{"formula": "rhombohedral ZnMn2CrO6", "sg": "R3, #146", "xc": "SOGGA11", "remark": "doubtful: it includes the strain energy of another functional's geometry", "formation energy [eV per atom]": -1.30}
{"formula": "orthorhombic BaScLiSSe2", "sg": "Cmcm, #63", "xc": "LDA", "remark": "doubtful: it includes the strain energy of another functional's geometry", "formation energy [eV per atom]": -1.89}